Ba2MgH6 (P-3m1)
functional: r2SCAN meta-GGA
volume: 14 Å^3/atom

Cd4HgS4Se(010) surface (Cm), 8.3-Å-thick slab
functional: r²SCAN+rVV10
surface energy: 0.5 J/m2

La2Cu2O5 (P4_2/m), Zr_{La}, sublattice concentration 1/8
functional: DFT (PBEsol)
DOS within ~0.4 eV of E_F: 0.365 states/eV per atom

Al4NP3 (Cm)
functional: vdW-DF-C09
remark: doubtful: it includes the strain energy of another functional's geometry
formation enthalpy: -0.7 eV per atom

CeFe4B4 (P4_2/n), Os_{Fe}, dopant: Os, 6.25%
functional: HSE06 hybrid DFT
calculated largest spacing between adjacent energy levels near the Fermi level: 0.643 eV
calculated E_gap (HOMO-LUMO): 0.643 eV

Ba2CN2I2(010) surface (C2/m), 9.5-Å-thick slab
functional: HISS
IP: 5.9 eV

MgCu2SnTe4 (I-42m), Ga_{Sn}, sublattice concentration 1/4
functional: DFT (PBEsol)
substitutional energy: -0.3 eV

MgZr3Co2(101) surface (P4/mmm), 5.9-Å-thick slab
functional: DFT (PBEsol)
maximum site-projected spin moment: 0.000 Bohr magnetons

MnFe7(010) surface (Cmmm), 3.9-Å-thick slab
functional: DFT (PBEsol)
remark: doubtful
surface energy: 2.9 J/m2

PbSnTe2(11-20) surface (R-3m), 6.7-Å-thick slab
functional: HSE06 hybrid DFT
work function: 4.2 eV

Sr4Zn2AlSi5 (P-6m2)
functional: r2SCAN meta-GGA
unit-cell edge length a: 4.214 Å
c-axis length: 18.68 Å

Cs2Pt3Se4 (Fmmm), P_{Se}, sublattice concentration 1/16
functional: HSE06 hybrid DFT
calculated largest spacing between adjacent energy levels near the Fermi level: 1.109 eV
calculated E_gap (HOMO-LUMO): 0.979 eV
net spin magnetisation per cell: 1 Bohr magnetons
maximum site-projected spin moment: 0.249 Bohr magnetons

WMoSeTe3, neutral Mo_{W} in a sheet, supercell size: 36 atoms
functional: rMS-RPBEl
remark: doubtful
IP: 5.0 eV

Nb3GaN (Cmcm)
functional: r2SCAN meta-GGA
volume: 15 Å^3/atom

In2SeS (Pmn21), sheet, 2 layers
functional: HISS
electron affinity (EA): 4.3 eV

Ag2GeSbS4(110) surface (Pmn2_1), 10.3-Å-thick slab
functional: HISS
remark: doubtful: it includes the strain energy of another functional's geometry
surface energy: -0.2 J/m2

W3MoGeSi7 (Imm2), neutral V_{W} (next to 2 Ge and 8 Si), supercell size: 36 atoms
functional: r2SCAN meta-GGA
DOS within ~0.4 eV of E_F: 0.118 states/eV per atom

CaCuAs(11-20) surface (P-6m2), 4.1-Å-thick slab
functional: mBEEF
electron affinity (EA): 3.2 eV

MgLa2Si2 (P4/mbm), neutral La vacancy, 30-atom cell, from the pure elements
functional: AM05
remark: doubtful: it includes the strain energy of another functional's geometry
defect formation enthalpy ΔH_f: 4.3 eV

Ti2Ni3Si4 (P-3m1)
functional: PET-OMat-S (machine-learned potential)
bulk modulus B_0: 141 GPa

Mg2Rh (Cmcm)
functional: DFT (PBEsol)
θ_D from elastic constants: 381.8 K

Rh3In (I4/mmm), Ni_{Rh} (site 2 of 2), dopant: Ni, 3.7%
functional: r2SCAN meta-GGA
unit-cell edge length a: 3.948 Å
c-axis length: 7.694 Å
average nearest-neighbor distance at the 12-coordinate dopant site: 2.747 Å
atomic volume change ΔΩ/Ω_0: -0.488 %

V3Cr2Ru (P4/mmm), (110) surface, 8.2 Å film
functional: DFT (PBEsol)
work function: 4.8 eV

Hf4S5Se3 (P3m1), Nb_{Hf} (site 2 of 4), sublattice concentration 1/12
functional: MACE-MPA-0+D3(BJ) (machine-learned potential)
substitutional energy: 2.0 eV